Computed values

Q: What does r²SCAN-D4//ωB97X-D3(BJ) give for the gas-phase dissociative ionization e⁻ + WF2Cl2 → WFCl2 + F⁺ + 2 e⁻ (remark: not checked against measurements)?
A: The thermochemical threshold energy at 0 K is 22.69 eV.